Within optB88-vdW//rev-vdW-DF2, SiHCl* dissociation to SiH* + Cl* at the (0001) surface of ruthenium (remark: the same calculation in rev-vdW-DF2 missed its lab check; the barrier may be far too high, as the path may not begin at the reactant's lowest pose) is found to have an ETS − EIS, with the adsorbed reactant as initial state of 0.30 eV.